Simulation summary

DFT-r2SCAN gives GaPbLiF6 in P-31c, trigonal a heat of formation of -2.88 eV atom⁻¹.
optB86b-vdW gives TiLuO3Br in C2/m, monoclinic a heat of formation of -3.11 eV atom⁻¹.
DFT-r2SCAN predicts that NaAgSnO3 in C2/m has a heat of formation of -1.41 eV atom⁻¹.
DFT-r2SCAN gives Sn2SbSF5 in Pm a heat of formation of -1.93 eV atom⁻¹.
r2SCAN+rVV10 predicts that Pb2V2O7 (lead pyrovanadate) in P2_1/c, monoclinic has a heat of formation of -2.22 eV atom⁻¹. In experiments on it, the formation enthalpy is -509.9 kcal/mol (powder, 298.15 K, from the elements, solution calorimetry).
DFT-r2SCAN gives Cu2BaSb4 in I4/mmm, tetragonal a heat of formation of -0.24 eV atom⁻¹.
DFT-r2SCAN gives Sn2Nb3Hf3B in P-62m, hexagonal a heat of formation of -0.39 eV atom⁻¹.
r2SCAN+rVV10 gives SiS4 in I-42d, tetragonal a heat of formation of -0.31 eV atom⁻¹.
DFT-r2SCAN gives Fe2BeSi in I4/mmm a heat of formation of -0.17 eV atom⁻¹.
vdW-DF3-opt2 predicts that ThCTe in C2/m, monoclinic has a heat of formation of -0.65 eV atom⁻¹.
r2SCAN+rVV10 gives ZrLu2Sb2 in P4/nmm, tetragonal a heat of formation of -1.01 eV atom⁻¹.
r2SCAN+rVV10 gives In4CdRb2As in Pmmn, orthorhombic a heat of formation of -0.31 eV atom⁻¹.